Calculated properties

Ta$_4$FeRu$_3$ in I4/mmm | DFT (r2SCAN) | sizes of spin moments (with spin-orbit coupling, Fe): 2.18 μB | net spin moment (with spin-orbit coupling): 2.56 μB per formula unit